Relaxed structures from a DFT study of the gas-phase protolysis MoCl3F2 + HF → MoCl2F3 + HCl

They can include metastable forms and fragments. Learned potentials proposed many of the starting structures.

The reactants' complex (3 Cl, 3 F, 1 H and 1 Mo atoms, doublet), relaxed in ωB97X-D3(BJ):
8
pbc="F F F"
Mo 0.11 -0.137 -0.487
Cl 0.619 -1.548 -2.097
Cl 0.054 -1.772 1.18
Cl 0.08 1.685 -1.843
F 1.719 0.368 0.165
F -1.697 -0.151 -0.459
F -0.441 1.138 1.465
H -0.444 0.418 2.077
